Simulation summary

[WC] Pd-Zn-In compound Pd8ZnIn2 (space group C2/m, #12), (110) facet, 11.7 Å film (remark: doubtful: it includes the strain energy of another functional's geometry): surface energy per unit area = 1.79 J/m^2